## methylated amorphous SiO2 (a model of SiOCH), with 2.8 Si-CH3 and 1.4 OH per nm², reaction O-H* + HfCl4 → O-HfCl3* + HCl, 1.45 nm² cell, gas at 10 Pa
transition-state theory on ωB97M-V//r2SCAN+rVV10 results
remark: not checked against measurements; one patch of a glass that a learned potential made; the slab may have a lower form
Arrhenius activation energy for desorption of the gaseous product at 250 °C: 0.26 eV
log10 of the desorption rate constant of the gaseous product in s⁻¹ at 250 °C: 11.4